Calculated properties

r2SCAN on HSE06 geometries run on cubic yttrium oxide in Ia3̄, cubic, complex formed by Y-site Ca and Y-site Ge, charge +2, spin 1, on the Y site with 6 O at a mean 2.28 Å and the Y site with 6 O at a mean 2.28 Å, about C1 symmetry, nucleus: Ca with 6 O at 2.30 to 2.68 Å, part of the defect, 2.38 Å from the atom with the most spin finished: quadrupole coupling eQVzz/h of ⁴³Ca = -4.53 MHz, net spin on the atom (in its Voronoi cell) = -0.004 electrons